Within DD-r²SCANH with spin-orbit coupling, Cu₂SiS₃ (Cmc2₁) is found to have an offset of the lowest direct gap above the band gap computed with DD-r²SCANH of 0.23 eV.
antifluorite K₂Te was studied in r2SCAN meta-GGA, where its high-frequency dielectric constant ε∞ (r2SCAN) equals 3.24.
Li3YSb2 (P-3m1) was studied in r2SCAN meta-GGA, where its ρ equals 4.57 g/cm^3, its energy relative to competing phases equals -15 meV atom⁻¹ and its crystal binding energy relative to isolated atoms equals 3.30 eV/atom.
Within r²SCAN+rVV10, the (123) surface of Ag₂HgSnTe₄ (I4̄) is found to have a surface formation energy of 0.42 J/m2.